Fe$_6$GaSb (P-6m2), AFM stacking of FM (0001) layers by DFT-PBE => mass density 8.469 g cm⁻³, average nearest-neighbor distance 2.526 Å
Ge$_2$Ga$_2$S$_5$ (P-3m1) by rev-vdW-DF2 => V/N 19.3 Å³/atom
BN (F-43m), -1% biaxial strain in the (001) plane by DFT (LDA) => calculated energy band gap 4.30 eV [experiment: unstrained BN (zincblende, F-43m): band gap = 6.4 eV (300 K, indirect)]
GeSiO4 (P21) by mBJ => hole effective mass (harmonic mean over directions) 3.759 m0
Mo$_2$S$_3$Se, freestanding sheet, in-plane strain: +0.5%, biaxial by DFT-PBEsol => average nearest-neighbor distance 2.412 Å, thickness excluding van der Waals radii 3.261 Å, shortest center-to-vertex distance in the Se coordination polyhedron 2.517 Å, largest Se–ligand distance in the first coordination shell 2.520 Å
HfZr$_4$N$_5$ (R-3m), biaxially strained by -2% in the (0001) plane by DFT (LDA) => DOS near E$_F$ (about ±0.2 eV) 0.338 states/eV per atom
Au$_3$Ni (Pm-3m), keeping the Pt$_3$Ni lattice by DFT-PBEsol (remark: doubtful) => net spin moment 0.00 Bohr magnetons per atom
ZrGeO$_4$ (Pmmm) by DFT-PBE => compression modulus 188 GPa [experiment: ZrGeO4 (I41/a): bulk modulus = 238 GPa]